Computed values

According to PBEsol, NdMo₆Se₈ (R-3, #148) (remark: 4f moments left out) has a magnetic moment of 0.00 μB per atom.